Simulation summary

Q: What does TM give for VCrB4 (space group Pmmm) (remark: doubtful)?
A: The E_mix (ref. VB₂ and CrB₂, both P6/mmm) is -4.841 meV per atom.